DFT results

Ru5Cu (P-62m) was studied in r2SCAN, where its theoretical density equals 11.91 g/cc, its mean NN distance equals 2.611 Å, its lattice parameter a equals 4.629 Å, its c-axis lattice parameter equals 4.274 Å and its average nearest-neighbor distance at the 12-coordinate Cu site equals 2.640 Å.

O6Rb4SSe (P3m1, trigonal) was studied in r2SCAN, where its theoretical density equals 3.629 g/cc, its mean NN distance equals 2.075 Å, its lattice parameter a equals 6.268 Å, its c-axis lattice parameter equals 7.383 Å and its average bond length from Rb to its 6 closest atoms equals 3.015 Å.

Ga3HgTi4 (I4/mmm, tetragonal) was studied in r2SCAN, where its theoretical density equals 7.711 g/cc, its mean NN distance equals 2.839 Å, its lattice parameter a equals 5.679 Å, its c-axis lattice parameter equals 8.029 Å and its average nearest-neighbor distance at the 12-coordinate Ga site equals 2.839 Å.

LaAgO2 (P63/mmc) was studied in r2SCAN, where its theoretical density equals 5.954 g/cc, its mean NN distance equals 2.138 Å, its lattice parameter a equals 3.820 Å, its c-axis lattice parameter equals 12.30 Å and its average nearest-neighbor distance at the 2-coordinate Ag site equals 2.039 Å.

NiRhY2 (P4/mmm, tetragonal) was studied in PBEsol, where its theoretical density equals 7.425 g/cc, its mean NN distance equals 2.906 Å, its lattice parameter a equals 3.345 Å, its c-axis lattice parameter equals 6.782 Å and its average nearest-neighbor distance at the 8-coordinate Y site equals 2.911 Å.

Within r2SCAN, NSbV2 (P63/mmc, hexagonal) is found to have a theoretical density of 7.324 g/cc, a mean NN distance of 2.242 Å, a lattice parameter a of 3.177 Å, a c-axis lattice parameter of 12.33 Å and an average nearest-neighbor distance at the 6-coordinate Sb site of 2.870 Å.

In the lab, BiCrO3 (perovskite, C2/c) shows a density of 8.715 g/cm³ (from unit-cell volume). Within r2SCAN, BiCrO3 (R3c, rhombohedral) is found to have a theoretical density of 8.620 g/cc, a mean NN distance of 2.048 Å, a lattice parameter a of 5.515 Å, a c-axis lattice parameter of 13.56 Å and an average nearest-neighbor distance at the 6-coordinate Cr site of 1.991 Å.

Within r2SCAN, Mg6SnPbNF (F-43m) is found to have a theoretical density of 4.779 g/cc, a mean NN distance of 2.345 Å, a lattice parameter a of 8.885 Å and an average nearest-neighbor distance at the 2-coordinate Mg site of 2.221 Å.

Within r2SCAN, C2SiSnTi4 (P-6m2, hexagonal) is found to have a theoretical density of 5.422 g/cc, a mean NN distance of 2.298 Å, a lattice parameter a of 3.111 Å, a c-axis lattice parameter of 13.24 Å and an average nearest-neighbor distance at the 3-coordinate Ti site of 2.130 Å.

Rb2CdZnP2 (P-6m2) was studied in r2SCAN, where its theoretical density equals 4.011 g/cc, its mean NN distance equals 2.854 Å, its lattice parameter a equals 4.271 Å, its c-axis lattice parameter equals 10.77 Å and its average nearest-neighbor distance at the 3-coordinate P site equals 2.466 Å.

Within HSE06, BaBi2Sr2 (P-3m1, trigonal) is found to have a theoretical density of 5.433 g/cc and an average nearest-neighbor distance at the 7-coordinate Bi site of 3.541 Å.

Within r2SCAN, MgPt6Ag (Fm-3m) is found to have a theoretical density of 17.51 g/cc, a mean NN distance of 2.795 Å, a lattice parameter a of 7.906 Å and an average nearest-neighbor distance at the 12-coordinate Ag site of 2.795 Å.

Within PBEsol, In3NbTe2 (I4/mmm, tetragonal) is found to have a theoretical density of 7.074 g/cc, a mean NN distance of 2.894 Å, a lattice parameter a of 3.928 Å, a c-axis lattice parameter of 21.08 Å and an average nearest-neighbor distance at the 6-coordinate Nb site of 2.804 Å.

AlGaNi2 (P4/mmm, tetragonal) was studied in r2SCAN, where its theoretical density equals 7.530 g/cc, its mean NN distance equals 2.482 Å, its lattice parameter a equals 2.867 Å, its c-axis lattice parameter equals 5.745 Å and its average nearest-neighbor distance at the 8-coordinate Ni site equals 2.484 Å.

Mg3NiO4 (Pm-3m, cubic) (-1.5% strain applied along the [110] axis) was studied in HSE06, where its theoretical density equals 4.456 g/cc, its mean NN distance equals 2.082 Å, its shortest Mg–neighbor distance in the first coordination shell equals 2.082 Å, its largest Mg–ligand distance in the first coordination shell equals 2.103 Å and its mean ε_trans equals 0.309 %.

Within r2SCAN, BeHgS2 (P-4m2) is found to have a theoretical density of 5.810 g/cc, a mean NN distance of 2.254 Å, an average bond length from Be to its 4 closest atoms of 2.157 Å and an average bond length from Hg to its 4 closest atoms of 2.544 Å.

Be5CaP4 (P-3m1, trigonal) was studied in r2SCAN, where its theoretical density equals 2.462 g/cc, its mean NN distance equals 2.293 Å, its lattice parameter a equals 3.627 Å, its c-axis lattice parameter equals 12.38 Å and its average distance from the Be site to the atoms in its nearest-neighbour shell equals 2.289 Å.

Within PBEsol, BaSrCd4Ag2Zn2 (Amm2) is found to have a theoretical density of 7.104 g/cc, a mean NN distance of 2.820 Å, a lattice parameter a of 6.327 Å, a unit-cell parameter b of 6.336 Å, a c-axis lattice parameter of 11.91 Å and an average bond length from Ba to its 16 closest atoms of 3.578 Å.

Within r2SCAN, CuSnTa (P63/mmc, hexagonal) is found to have a theoretical density of 11.95 g/cc, a mean NN distance of 2.691 Å, a lattice parameter a of 4.513 Å, a c-axis lattice parameter of 5.723 Å and an average nearest-neighbor distance at the 14-coordinate Ta site of 2.957 Å.

NaICl2 (P63/mmc) was studied in r2SCAN, where its theoretical density equals 2.856 g/cc, its mean NN distance equals 2.643 Å, its lattice parameter a equals 4.361 Å, its c-axis lattice parameter equals 15.59 Å and its average nearest-neighbor distance at the 6-coordinate Na site equals 2.843 Å.

Within r2SCAN, Hf2N2Te (P63/mmc, hexagonal) is found to have a theoretical density of 10.43 g/cc, a mean NN distance of 2.332 Å, a lattice parameter a of 3.670 Å, a c-axis lattice parameter of 13.99 Å and an average nearest-neighbor distance at the 12-coordinate Te site of 3.222 Å.

Al4CoSc3 (Im-3m, cubic) was studied in r2SCAN, where its theoretical density equals 3.523 g/cc, its mean NN distance equals 2.848 Å, its lattice parameter a equals 6.577 Å, its average bond length from Sc to its 8 closest atoms equals 2.848 Å and its average bond length from Co to its 8 closest atoms equals 2.848 Å.

Within HSE06, Y3Sc2GaN6 (P4/mmm) is found to have a theoretical density of 5.508 g/cc, a mean NN distance of 2.309 Å, a lattice parameter a of 3.319 Å, a c-axis lattice parameter of 13.97 Å and an average nearest-neighbor distance at the 6-coordinate Ga site of 2.327 Å.

Within r2SCAN, AgAlSSe3Zn2 (Cm, monoclinic) is found to have a theoretical density of 4.870 g/cc, a mean NN distance of 2.369 Å, a lattice parameter a of 8.139 Å, a unit-cell parameter b of 8.102 Å, a c-axis lattice parameter of 6.822 Å and a ∠(a, c) of the conventional cell of 125.9 °.